Calculated properties

* intermetallic CaZrRhAl [F-43m]: HSE formation energy -0.5 eV atom⁻¹
* CuPSe [Pmn21]: optB86b-vdW calculated electronic band gap 0.0 eV